Crystal & Case & Theory & Remark & Quadrupole coupling C_Q of ⁶⁷Zn [MHz] & Field-gradient asymmetry η \\
\hline
amorphous InGaZnO4 of low density (4.75 g/cm³) & Zn atom (bonded to 3 O; 3.69 Å from the defect) at interstitial H (charge -1; as a hydroxyl; nearest metals Ga at 2.3 Å, Zn at 2.4 Å, In at 2.6 Å, Zn at 2.9 Å and In at 3.0 Å) & DFT (r2SCAN) & such values missed their lab check; a learned potential made the glass; metals trap two of the electrons, and in HSE06 such forms are almost never as stable as charge +1 & 48.8 & 0.55 \\